First-principles data

| formula | space group | case | experiment | method | remark | result |
|---|---|---|---|---|---|---|
| Y2Zr2N3 (001) surface | C2/m | 5.5 Å film | - | r²SCAN+D3(BJ)-ATM+SOC | - | density of states within about 0.2 eV of the Fermi level 0.912 states/eV per atom |
| MgZn4S4Te (11-20) surface | R3m | 3.9 Å film | - | hybrid DFT (HSE06) | - | electron affinity 2.74 eV |
| Ba5As2 | P-1 | neutral point defect v_As, 28-atom cell | - | DFT (r2SCAN) | - | mean outward shift of the defect site's first shell of neighbours 0.131 Å; largest shift of a host atom 0.262 Å |
| 2H-silver nickel oxide | P63/mmc | neutral point defect F_i, 32-atom cell, from the pure elements | - | DFT (PBEsol) | doubtful | defect formation energy 1.54 eV |
| ZrTeS4 | P2/m | 2D form, 1 layer | - | r²SCAN+D3(BJ) | - | calculated band gap 1.45 eV |
| NaSnF2Br (001) surface | P21/m | 7.7 Å film | - | DFT (LDA) | doubtful: it includes the strain energy of another functional's geometry | surface energy 0.28 J/m² |
| Ba2Ag4Ga3Al | C222 | neutral point defect v_Ag (site 1 of 3), 30-atom cell, from the pure elements | - | vdW-DF3-opt2 | doubtful: it includes the strain energy of another functional's geometry | defect formation energy 0.82 eV |
| Sr2Mg5In3 | C222 | Ba substituting for Sr, 1 in 6 | - | PET-OMat-S (machine-learned potential) | - | substitution energy -0.12 eV |
| AuCu2GeTe4 | I-42m | - | - | DFT (r2SCAN) | - | lattice constant a 6.060 Å; lattice constant c 11.95 Å |
| Sn6S2SeTe3 | C2/m | - | - | DFT (PBEsol) | - | bulk modulus 53 GPa |
| BaZnSn2 (001) surface | Cmcm | 7.1 Å film | - | HSE12s | doubtful | work function 3.90 eV |
| NbTe4 | C2/c | Lu substituting for Nb, 1 in 6 | - | PET-OMAD-S (machine-learned potential) | - | substitution energy -1.11 eV |
| La3Cr2N6 (101) surface | I4/mmm | 7.5 Å film | - | hybrid DFT (HSE06) | doubtful | largest spin moment on one atom 1.782 μB |
| LiCaN | P42/mmc | neutral Ca vacancy, 24-atom cell | - | DFT (PBEsol) | doubtful | net spin moment of the cell 2 μB |
| rock-salt burnt lime | - | point defect Ge_O, 1 in 27 | undoped CaO (Fm-3m): band gap = 6.9 eV (direct, optical) | hybrid DFT (HSE06) | doubtful: the run may have ended in a false, metastable or unconverged electronic or spin state | calculated widest gap near the Fermi level 1.777 eV; calculated gap between filled and empty levels 0.000 eV |
| TaCoP | Pnma | - | - | SOGGA11 | - | density of states within about 0.4 eV of the Fermi level 0.714 states/eV per atom |